{"compound": "KYS2", "space_group": "R-3m", "method": "DFT-PBE", "electron mass in the lightest direction [mₑ]": 0.548, "electron mass in the heaviest direction [mₑ]": 0.82, "density-of-states mass of the electrons [mₑ]": 1.555, "electrons' distance to the next band at their edge [eV]": 2.60, "hole mass in the lightest direction [mₑ]": 0.645, "hole mass in the heaviest direction [mₑ]": 4.427}
{"compound": "ordered Hg0.25Zn0.75Se", "space_group": "I-42m", "method": "DFT-r2SCAN", "electron mass in the lightest direction [mₑ]": 0.10, "electron mass in the heaviest direction [mₑ]": 0.11, "density-of-states mass of the electrons [mₑ]": 0.10, "electrons' distance to the next band at their edge [eV]": 2.25, "electrons' least distance to the next band, among the states near their edge [eV]": 2.15, "hole mass in the lightest direction [mₑ]": 0.62}
{"compound": "SrAu2GeS4", "space_group": "I222", "method": "DFT-PBE", "electron mass in the lightest direction [mₑ]": 0.31, "electron mass in the heaviest direction [mₑ]": 0.58, "density-of-states mass of the electrons [mₑ]": 0.38, "electrons' distance to the next band at their edge [eV]": 1.69, "electrons' least distance to the next band, among the states near their edge [eV]": 1.41, "hole mass in the lightest direction [mₑ]": 0.53}
{"compound": "ScRhTe", "space_group": "F-43m", "method": "DFT-r2SCAN", "electron mass in the lightest direction [mₑ]": 0.57, "electron mass in the heaviest direction [mₑ]": 0.57, "density-of-states mass of the electrons [mₑ]": 1.64, "electrons' distance to the next band at their edge [eV]": 0.53, "electrons' least distance to the next band, among the states near their edge [eV]": 0.53, "hole mass in the lightest direction [mₑ]": 0.31}
{"compound": "LiAl2SbSe2", "space_group": "I-4m2", "method": "r²SCAN+rVV10", "electron mass in the lightest direction [mₑ]": 0.226, "electron mass in the heaviest direction [mₑ]": 0.347, "density-of-states mass of the electrons [mₑ]": 0.247, "electrons' distance to the next band at their edge [eV]": 1.45, "hole mass in the lightest direction [mₑ]": 0.368, "hole mass in the heaviest direction [mₑ]": 3.203}
{"compound": "CuHgSI", "space_group": "Pna21", "method": "DFT-r2SCAN", "electron mass in the lightest direction [mₑ]": 0.205, "electron mass in the heaviest direction [mₑ]": 0.315, "density-of-states mass of the electrons [mₑ]": 0.244, "electrons' distance to the next band at their edge [eV]": 1.05, "hole mass in the lightest direction [mₑ]": 0.854, "hole mass in the heaviest direction [mₑ]": 3.16}
{"compound": "MgCd2As2", "space_group": "P-3m1", "method": "DFT-r2SCAN", "electron mass in the lightest direction [mₑ]": 0.16, "electron mass in the heaviest direction [mₑ]": 0.18, "density-of-states mass of the electrons [mₑ]": 0.41, "electrons' distance to the next band at their edge [eV]": 1.14, "electrons' least distance to the next band, among the states near their edge [eV]": 1.06, "hole mass in the lightest direction [mₑ]": 0.38}
{"compound": "YCuS2", "space_group": "Pnma", "method": "DFT-r2SCAN", "electron mass in the lightest direction [mₑ]": 0.369, "electron mass in the heaviest direction [mₑ]": 4.596, "density-of-states mass of the electrons [mₑ]": 2.716, "electrons' distance to the next band at their edge [eV]": 0.13, "hole mass in the lightest direction [mₑ]": 0.877, "hole mass in the heaviest direction [mₑ]": 2.689}